DFT results

Task: estimate the PET-OMAD-S (machine-learned potential) result for WMo6 (C2/m) (remark: without LO-TO splitting).
Answer: highest optical phonon frequency at Γ 249 cm⁻¹

Q: What does SevenNet-l3i5+D3(BJ) (machine-learned potential) give for a neutral N self-interstitial (N_i) in trigonal AlIn5N6 (P3m1) (supercell size: 36 atoms, reference: pure elements)?
A: The formation enthalpy is 1.23 eV.

Q: What does DFT-PBE give for the (11-20) face of hexagonal ordered Hf0.5Zr0.5N (P-6m2) (6.3 Å thick film)?
A: The work function is 3.80 eV.

Q: What does SevenNet-l3i5 (machine-learned potential) give for Se incorporated on the P sublattice (Se_P) in cubic PtBaP (P2_13) (1/16 substitution)?
A: The substitution energy is -0.27 eV.